Q: What does BLYP give for an atomically thin sheet of Hf$_{3}$SnSSe$_{7}$ (remark: doubtful: it includes the strain energy of another functional's geometry)?
A: The formation energy per atom is -1.1 eV per atom.

Task: estimate the DFT (r2SCAN) result for MnCrP$_{2}$ (space group #164) (keeping the MnVP$_{2}$ lattice).
Answer: total magnetic moment per atom 0.8 μB/atom

Task: estimate the DFT (r2SCAN) result for BeSc$_{2}$P$_{2}$S (space group #187) (under 1.5 GPa pressure).
Answer: change in cell volume -2.096 %

Q: What does MACE-MPA-0 (machine-learned potential) give for MoCr3Si4 (space group R3)?
A: The modulus of rigidity (Hill average) is 105.0 GPa, the Hill Young's modulus E$_{H}$ is 264.6 GPa, the C11 is 306.3 GPa, the C12 is 109.1 GPa, the C13 is 119.5 GPa and the C33 is 350.9 GPa.

Q: What does MACE-MPA-0 (machine-learned potential) give for YInN$_{2}$ (space group #166) (keeping the ScInN$_{2}$ lattice)?
A: The lowest zone-center optical phonon frequency (negative if imaginary) is 125.7 cm⁻¹.

Q: What does PBE+D3(BJ) give for V$_{3}$ZrSe$_{6}$Te$_{2}$ (space group #6)?
A: The near-Fermi-level density of states (DOS, window half-width ≈ 0.4 eV) is 0.570 states/eV per atom, the near-E$_{F}$ spin polarization is 30.23 % and the largest local magnetic moment (spin contribution) is 1.252 Bohr magnetons.

Q: What does r2SCAN+D3(BJ) give for ordered Hf$_{0.5}$Ti$_{0.5}$Se$_{2}$ (space group #164) (+1% [11-20] uniaxial strain)?
A: The volume per atom is 24 Å³ per atom.

Task: estimate the DFT-LDA result for Nb3W2Mo2 (space group Fmm2) (+2.25% biaxial strain in the (001) plane, other dimensions held).
Answer: calculated VBM–CBM gap 0.0 eV